DFT results

Crystal  Space group  System  Functional  Remark  Result
ZnInGaO4  R3m, rhombohedral  indium-site gold  DD-RSH-CAM  -  shortest Au–O separation, defect charge -1 2.19 angstrom; Au off-site displacement, q = -1 0.05 angstrom; shortest Au–O separation, defect charge -2 2.08 angstrom; Au off-site displacement, q = -2 1.02 angstrom
acid dissociation C3H6NO3⁻ ⇌ C3H5NO3²⁻ + H⁺ in aqueous solution  -  ligand, in any protonation state: L-serinate  ωB97M-V/C-PCM//B3LYP-D4 with no outer waters and a literature proton hydration energy  the same calculation in ωB97M-V/SMD missed its lab check  pK_a at 25 °C 29.2